Computed values

Calculations on an O atom (bonded to 1 Ga and 3 Zn; 3.24 Å from the defect) at an O vacancy holding one H (charge -1; as H on metal; the missing O was bonded to 1 Ga and 2 Zn; nearest metals Zn at 1.5 Å, Zn at 2.1 Å, Ga at 2.7 Å, Ga at 2.9 Å and Ga at 3.4 Å) in a-GaZnO (Ga:Zn = 1:1) with HSE06 on r2SCAN geometries (remark: such values missed their lab check; a learned potential made the glass; metals trap two of the electrons) yield a nuclear quadrupole coupling constant C_Q of ¹⁷O of 2.04 MHz.
Calculations on the band of the bend of OH bonded to Si (mixed with the Si-O stretch of OH bonded to Si; O-C stretch of CH3 bonded to O; 2 modes per cell) at the reacting site after the step O-H* + Si(nPr)(OMe)3 → O-Si(nPr)(OMe)2* + MeOH on amorphous SiO2 with 4.1 OH per nm² (1.5 nm² cell) with r2SCAN+rVV10 (remark: one small patch, and a learned potential made the glass; the product may have lower forms) yield a contribution of the assigned motion to the band of 42 %.
With HSE06, we obtain for Cd<sub>Al</sub> in InAl<sub>3</sub>P<sub>4</sub> (space group P-43m, no. 215) (ordered alloy) (remark: a charge may not be stable; the host's gap may be too narrow; not checked against measurements) a (1+/0) CTL above the VBM of 0.12 eV, a (1+/0) CTL below the CBM of 2.28 eV, a (0/1-) CTL above the VBM of 0.31 eV and a (0/1-) CTL below the CBM of 2.09 eV.
Calculations on the reaction MoO2I2* → MoOI2* + O* on Mo(110) precovered with 10.7 O per nm² (1.12 nm² cell) with harmonic transition-state theory on RPBE//rev-vdW-DF2 (remark: the layer rearranges into a higher form than its reference, and a lower one may exist; it may split as it lands; the layer has a lower arrangement that the search missed; the barrier may be far too high, as the path may not begin at the reactant's lowest pose) yield a base-10 logarithm of the forward reaction rate constant in s⁻¹ at 200 °C of 7.4, a base-10 logarithm of the forward reaction rate constant in s⁻¹ at 300 °C of 8.3 and a base-10 logarithm of the forward reaction rate constant in s⁻¹ at 400 °C of 8.9.
With DD-RSH-CAM, we obtain for Cl<sub>As</sub> in Al<sub>8</sub>SbAs<sub>7</sub> (space group F-43m, no. 216) (ordered alloy, 24g Wyckoff site, 4-fold Al coordination, average bond length 2.47 Å) a r<sub>min</sub>(Cl–Al), charge state q = +2 of 2.43 angstrom, a distance of the Cl atom from the lattice site, charge +2 of 0.29 angstrom, a r<sub>min</sub>(Cl–Al), charge state q = 0 of 2.35 angstrom and a distance of the Cl atom from the lattice site, charge 0 of 0.99 angstrom.
Calculations on Pb<sub>Ga</sub> in beta-gallia (Ga site type: 6 × O at mean 2.00 Å, spin polarization 0 μB at q = +1 and 1 μB at q = 0) with DD-r2SCAN + one-dimensional multiphonon theory with HSE06 coupling (remark: one charge is never the lowest (negative U); from an extrapolated curve; near or past the s-wave limit, so it only shows fast capture; such values missed their lab check badly, and real capture can be far faster) yield a direct non-radiative multiphonon capture cross-section for electrons at 300 K, defect initially in charge state +1 of 2.7e-12 cm².
With TASK, we obtain for a V_S–F pair near the amorphous HfO<sub>2</sub>/1L WS<sub>2</sub> heterointerface (1.5 Å from interface 1, on the WS<sub>2</sub> monolayer side) (remark: one site in one model; shallow levels aren't counted) a ground-state charge for an electron chemical potential at the VBM of monolayer WS<sub>2</sub> of 1 e and a stable defect charge at E<sub>C</sub> − E<sub>F</sub> = 0 in 1L WS<sub>2</sub> of 0.00 e.
With r2SCAN+rVV10, we obtain for the etch step (*Si)(*SiH)2SiH → the surface without it + SiH2(g) (SiH2 leaving, with its neighbour's H) on H-terminated Si(110) (one H per surface Si atom) (1.25 nm² surface cell) (remark: for the first to leave a perfect terrace; its k-points omit Γ, so the gap may be too wide) a highest occupied eigenvalue of the reacted slab, referenced to the vacuum level, with no gas-phase products present of -5.32 eV and a lowest unoccupied orbital energy ε<sub>LUMO</sub> of the slab relative to E<sub>vac</sub> (post-step, any volatile product removed) of -4.08 eV.
Calculations on gaseous AlBrI2 (name: bromodiiodoaluminium) with binary-encounter-Bethe (BEB) theory on G0W0 levels//ωB97X-D3(BJ) (remark: this method missed its lab check) yield a peak electron-impact TICS of 17.8 Å².
Calculations on the Be<sub>Al</sub>-Li<sub>Al</sub> associate in wurtzite aluminium nitride (energetically preferred configuration in each charge state) with r2SCAN (remark: the pair may not be bound; not checked against measurements) yield a (1-/2-) CTL above the VBM of 1.17 eV, a pressure coefficient of ε(-1/-2) − E<sub>V</sub> of 3 meV/GPa and a linear pressure coefficient of E<sub>CBM</sub> − ε(-1/-2) of 39 meV/GPa.
Calculations on a parallel-plate capacitor of wurtzite-type Al<sub>0.67</sub>Sc<sub>0.33</sub>N(0001) with both Pt(111) plates grounded (8 cation planes thick, ordered alloy with zigzag chains of the rarer cation, fcc Pt strained to fit the film, abrupt single-domain model, with Sc in place of all the outermost cations at its top interface, polarized toward the top interface) with LDA on r2SCAN+rVV10 geometries (remark: the same calculation in HSE06 missed its lab check; a band edge may be pinned at the Fermi level) yield an electron barrier height for polarization directed away from the interface of 1.60 eV, a conduction-band offset from the electrode Fermi level (P toward the interface) of 2.59 eV, a p-type Schottky barrier with polarisation pointing away from the interface of 1.27 eV and a depth of the valence-band maximum below the electrode Fermi level (P toward the interface) of 0.28 eV.
Calculations on CH<sub>3</sub> adsorbed on the CH<sub>2</sub>CHCH<sub>2</sub>-precovered (3.4 nm⁻²), Co/Si-terminated CoSi(100) surface (surface cell area 1.17 nm²) with r2SCAN+rVV10//rev-vdW-DF2 (remark: the same calculation in rev-vdW-DF2 missed its lab check on clean surfaces; the slab's lower magnetic state isn't used) yield an E<sub>ad</sub> (negative = bound) of -1.69 eV and a shift in adsorption energy vs. the clean surface (positive if weaker) of 0.58 eV.
With RPBE//rev-vdW-DF2, we obtain for the reaction HCOOH* → COOH* + H* on Ru(0001) precovered with 3.1 Me-amd per nm² (1.59 nm² cell, Me-amd: N,N'-dimethylacetamidinate) (remark: any barrier to entering the layer is left out) an E<sub>TS</sub> relative to the gas-phase reactant of 1.37 eV.
With PBE0-D3(BJ)/SMD//B3LYP-D4, we obtain for wet-chemical Si-Si bond oxidation by aqueous peracetic acid in a Si(OH)<sub>3</sub>-SiH<sub>2</sub>SiH<sub>3</sub> cluster representing silicon (explicit solvation by 3 extra waters, 1 molar etchant, oxidation in more than one elementary step) (remark: this method missed its lab check; the change with temperature is unreliable) a log10 k (Eyring, per bond, k in s⁻¹, 80 °C, 1 M etchant) of 1.6.
Calculations on the reaction Ge-Se + HCl → Ge-Cl + H-Se of one molecule with one Ge-Se bond in non-crystalline GeSe<sub>2</sub> (one typical bond, r = 2.36 Å, θ(Ge–Se–Ge) = 102°, nearest neighbors of attacked Ge: 4 Se, of leaving Se: 2 Ge) with PBE0-D3(BJ) on r2SCAN+rVV10 geometries (remark: a learned potential made the glass) yield a calculated zone-center band gap of the bare supercell before adding the molecule of 2.59 eV, a calculated band gap E<sub>g</sub> of the simulation cell (Γ point, pre-reactive complex) of 2.52 eV, a calculated E<sub>g</sub> (Γ point, TS) of 2.08 eV and a calculated Γ–Γ gap of the periodic cell in the product configuration of 2.61 eV.
With transition-state theory on r2SCAN+rVV10, we obtain for a single Pt adatom on diamond(111) with one H on each top C atom (remark: this method missed its lab check on barriers; it has partly or wholly broken a bond of the surface; the prefactor is assumed, and may be tenfold off) an adatom hop rate per path along the easy diffusion direction at 25 °C of 3.2e-17 s⁻¹, an adatom hop rate per path along the easy diffusion direction at 100 °C of 3.1e-11 s⁻¹, an adatom hop rate per path along the easy diffusion direction at 250 °C of 0.00022 s⁻¹ and an adatom hop rate per path along the easy diffusion direction at 400 °C of 1.5 s⁻¹.
Calculations on Pt on Ge's site in rutile GeO2 (space group P42/mnm) (charge 0) with r2SCAN (remark: such values missed their lab check) yield an initial-state ΔE<sub>B</sub>(O 1s) w.r.t. perfect crystal (avg. of 4 atoms at r = 2.0 Å from defect center, lower-valued of 2 site types at this r) of 0.21 eV, an initial-state O 1s core-level binding energy shift relative to the pristine crystal, averaged over 2 atoms at 2.0 Å from the defect center (higher value of 2 inequivalent site types at that distance) of 0.35 eV, an initial-state E<sub>B</sub>(defective) − E<sub>B</sub>(pristine) for Ge 2p, averaged over 2 atoms 2.9 Å from the defect center of -0.13 eV, an initial-state E<sub>B</sub>(defective) − E<sub>B</sub>(pristine) for O 1s, averaged over 4 atoms 3.3 Å from the defect center of 0.03 eV and an initial-state E<sub>B</sub>(defective) − E<sub>B</sub>(pristine) for Ge 2p, averaged over 3 atoms 3.4 Å from the defect center of -0.02 eV.
With HISS, we obtain for interstitial O near the interface of orthorhombic Hf0.5Zr0.5O2(100) on amorphous SiO2 (0.4 Å into the orthorhombic Hf0.5Zr0.5O2 from interface 2, bonded to 1 Hf + 1 Si + 1 Zr at charge +2, bonded to 1 Hf + 1 Si + 1 Zr at charge -2, Fermi level at the VBM of orthorhombic Hf0.5Zr0.5O2, against O2 molecules) (remark: one site in one model; the defect moves or rebonds away from this site; not checked against measurements) a formation energy (q = +1) of -1.52 eV, a formation energy (q = 0) of 0.51 eV, a formation energy (q = -1) of 4.56 eV and a formation energy (q = -2) of 6.54 eV.
Calculations on Sb_5/ML-MoSe<sub>2</sub> (ML = monolayer) (most favorable adsorption geometry found, cluster unreacted with the surface) with r2SCAN+rVV10 (remark: this method missed its lab check) yield a −E<sub>form</sub> per atom of the adsorbed cluster, relative to isolated adatoms (positive = stable) of 2.01 eV, a detachment energy of one atom to an isolated adatom of 1.46 eV, a per-atom atomisation energy of the adsorbed cluster into gas-phase atoms, leaving the clean slab of 2.28 eV and an E_3 + E_2 − E<sub>N</sub> (adsorbed clusters, N the total number of atoms) of 2.35 eV.
Calculations on Pt<sub>Al</sub> in α-aluminium oxide (space group R-3c, no. 167) (charge +2, spin 1/2, about C1 symmetry, nucleus: Al with 6 O at 1.84 to 1.97 Å, 3.35 Å from the atom with the most spin) with HSE06 (remark: the isotropic part lacks core polarization) yield a ²⁷Al principal hyperfine constant A<sub>ii</sub> (smallest in magnitude) of -8.40 MHz, an aluminum-27 A-tensor principal value ranked second by magnitude of -10.2 MHz and a largest-magnitude principal value of the ²⁷Al hyperfine tensor of -10.4 MHz.
Calculations on interstitial Co in amorphous LaAlO<sub>3</sub> (q = +2, ensemble mean over amorphous models, lowest-energy site in each) with r2SCAN (remark: a learned potential made the glass) yield an electrons lost by Co according to Bader charge analysis of 1.29 e and a total spin moment of the cell of 3 μ_B.
Calculations on the Al(CH<sub>3</sub>)<sub>2</sub>F–Cl bond-breaking step Al(CH<sub>3</sub>)<sub>2</sub>ClF* → Al(CH<sub>3</sub>)<sub>2</sub>F* + Cl* on Al-terminated D023-ZrAl<sub>3</sub>(110) with harmonic transition-state theory on RPBE//rev-vdW-DF2 (remark: the barrier may be too low, as DFT didn't follow the whole path) yield a base-10 logarithm of the forward reaction rate constant in s⁻¹ at 200 °C of 5.2, a base-10 logarithm of the forward reaction rate constant in s⁻¹ at 300 °C of 6.5, a base-10 logarithm of the forward reaction rate constant in s⁻¹ at 400 °C of 7.4 and a base-10 logarithm of the per-site reverse rate constant in s⁻¹ at 300 °C and unit coverages of 7.8.
With RPBE on rescaled r2SCAN geometries, we obtain for the Ge–O complex, with Ge substituting for Si and O sitting off-center in the Ni vacancy, in nickel monosilicide (space group Pnma, no. 62) (MnP prototype, 96-site cell, pair distance d = 4.56 Å vs 3.48 Å between their ideal sites, no host neighbors in common, O 3-fold coordinated by Si) (remark: not checked against measurements; may include binding to the vacancy beside O) a binding energy of the complex (positive if association is favoured) of -0.020 eV.
Calculations on the Hf<sub>Si</sub>-V<sub>N</sub> associate in beta-trisilicon tetranitride (nitrogen site having 3 silicon neighbours, mean distance 1.73 Å, excess of spin-up over spin-down worth 0 μB at charge -1 and 1 μB at charge -2, charge -2 relaxed to a metastable form) with DD-r2SCAN (remark: such values missed their lab check) yield an emission bandwidth at 0 K for electron capture by a center of charge -1 of 0.51 eV and a photoluminescence linewidth at 0 K for recombination of a valence-band hole with the defect in charge state -2 of 0.52 eV.
Calculations on the first intermediate of H<sub>2</sub>O<sub>2</sub>-mediated aqueous oxidation of the Cd-Te bond in Cd(OH)(H<sub>2</sub>O)<sub>2</sub>-TeH, a cluster representing CdTe (3 further explicit waters, etchant at 1 mol/L, multistep oxidation; at this point: with the bond whole and no new group other than water on the metal after the oxidant has split) with B3LYP-D4/C-PCM yield a Cd(central)–Te(leaving) bond length of 2.856 angstrom.
With ωB97X-D3(BJ), we obtain for gaseous W(HCOO)(CH3)5 an electric dipole moment of 0.72 D.
With r2SCAN, we obtain for an O vacancy with added H near the interface of amorphous Al2O3 on amorphous SiO2 (0.5 Å into the amorphous SiO2 from interface 1) (remark: one site in one model; a metastable level in HSE06; the defect moves or rebonds away from this site; includes a wider rearrangement of the stack; an unsure charge correction; the same calculation in HSE06 missed its lab check) a +1/0 trap level above the valence band edge of amorphous Al<sub>2</sub>O<sub>3</sub> of 3.82 eV.
With HSE06, we obtain for Al on As's site in zinc-blende AlAs (space group F-43m) (net spin 3 μB at charge +1 and 2 μB at charge 0) (remark: such values missed their lab check) a photoluminescence linewidth at 0 K for recombination of a valence-band hole with the defect in charge state 0 of 0.19 eV.
Calculations on Cu-for-Ta substitution at the (11-21) twin interface in WC-type TaN (most stable solute configuration, Γ = 1/0.66 atoms/nm²) with r2SCAN yield a distance from the Cu solute to the nearest N atom of 2.00 angstrom, a distance from the Cu solute to the nearest Ta atom of 2.65 angstrom, a Bader charge of solute Cu of 0.30 e and a V<sub>Voronoi</sub> of the Cu solute of 12.6 Å^3.
Calculations on a V_N–2H complex near the interface of SiO<sub>2</sub> on the polar GaN faces (1.3 Å deep in GaN, interface 1, Ga-face (0001) GaN/SiO<sub>2</sub>) with HSE06 (remark: one site in one model; the passivant doesn't stay bonded at the defect; the defect moves or rebonds away from this site; its depth differs with its charge) yield a spin-only total magnetic moment of the supercell, charge state +5 of 0.00 μ_B.
With LAK on r2SCAN geometries, we obtain for an O atom (bonded to 2 In and 1 Ga at 1.83 to 2.28 Å) in In-Ga-Zn oxide (amorphous, 3:2:1 metal atomic ratio) (quenched structure 7, no defects) (remark: such values missed their lab check; a learned potential made the glass) a nuclear quadrupole coupling constant C_Q of ¹⁷O of -3.53 MHz.
Calculations on Ag<sub>Hf</sub> in hafnium zirconate (space group Pc, no. 7) (total magnetic moment 1 μB for q = -2 and 0 μB for q = -3) with r2SCAN (remark: the host also self-traps holes; such energies were too low in their lab check) yield a vertical optical emission energy, defect to valence band, charge -3 before capture of 1.33 eV and a vertical optical ionization energy, hole to the valence band, initial charge state -2 of 3.16 eV.